With r2SCAN+rVV10, we obtain for a surface Ag atom (bonded to H and 9 Ag; 0.1 Å above the adsorbate-free surface's top heavy atom; one of 2 alike) beside the adsorbed product of the step N2H4 → NHNH2* + H* (N2H4 dissociates at a bond to H) on adsorbate-free Ag (111) facet (adsorbed at an areal density of 0.87/nm²) (remark: the product may have lower forms) a bond length Ag-H of 1.90 Å, a shortest bond length Ag-Ag of 2.83 Å and a longest bond length Ag-Ag of 2.94 Å.